Calculated properties

Formula	System	Theory	Remark	Result
amorphous Ga-Zn-O with Ga:Zn = 1:1	Ga atom (with a share of the trapped electrons; neighbours O at 1.85, 1.92 and 1.94 Å; nearest metal Zn at 2.43 Å; 1.47 Å from the defect) at an O vacancy with one H 2.8 Å away (charge -1; as H on metal; the missing O was bonded to 2 Ga and 1 Zn; the metals nearest to the vacant site are Ga at 1.5 Å, Zn at 1.9 Å, Ga at 2.1 Å, Zn at 3.3 Å and Ga at 3.4 Å)	DFT-r2SCAN	such values missed their lab check; a learned potential made the glass; metals trap two of the electrons	⁷¹Ga quadrupole coupling C_Q (eQV_zz/h) 22.3 MHz; asymmetry parameter η of the electric field gradient tensor 0.75
wurtzite GaN co-doped with Ca (4.17% of cation sites) and Sn (4.17% of cation sites)	stress-free, one quasi-random Ga44Ca2Sn2N48 cell	DFT-PBEsol	not checked against measurements	cell parameter a 3.219 angstrom; unit-cell dimension along the c axis 5.228 angstrom